Calculated properties

At the r²SCAN level, CrMnIr₄Ga₂ [P4/mmm] shows a first-neighbor distance r(Cr–Ir) of 2.60 Å, a first-neighbor distance r(Ir–Ga) of 2.60 Å and a first-neighbor distance r(Mn–Ir) of 2.63 Å.